DFT results

According to r2SCAN, CuAgIn2 [Amm2] has an absorptive part of the interband relative permittivity at 3 eV of 8.0 and an absorptive part of the interband relative permittivity at 5 eV of 2.7.
At the r2SCAN level, Y2PdSi2 [C2/m] shows a density of states at the Fermi energy of 0.39 per eV per atom.
At the r2SCAN level, Y2TiAu3Al4 [P-4m2] shows a bulk resistivity times mean free path along the axis where the product is largest of 72.0 ×10⁻¹⁶ Ω m².
At the r²SCAN+rVV10 level, K3WO(SH)S3 [Pmn21] shows a B_0 of 22 GPa.
At the r²SCAN+rVV10 level, KNa2ScBr6 [R3] shows an E(VB) − E(VB−1) of 0.00 eV.
According to r2SCAN, Ni3Sb2Te2 [C2/m] has a B_0 of 90 GPa.
At the r²SCAN+U level, CuCrO3 [C2/m] shows a saturation magnetization of 0.24 T and an electron spin polarisation at ε_F of 100 %.
At the r²SCAN shifted to the HSE06 gap level, CsLi2Cd2F7 [Imm2] shows a refractive index extrapolated to infinite wavelength of 1.51, an optical permittivity ε_opt of 2.29, a refractive index at 589 nm of 1.52, a Δn(λ → ∞) of 0.001, an optical anisotropy Δn (589 nm) of 0.001 and a reciprocal dispersive power of 75.
At the r2SCAN level, CaRuO3 [R-3c] shows an interband ε_2 averaged over 800–2500 nm of 4.5.
At the r2SCAN level, PdZrF6 [R-3] shows an electron effective mass m* of 36.00 m_e.
According to r2SCAN, Ge3O4 [P42/mbc] has an electron effective mass m* of 0.39 m_e.
At the r2SCAN level, Mg4AgZn3 [R-3m] shows a hyperbolic bandwidth of 0.00 eV and an interband ε_2 averaged over 800–2500 nm of 48.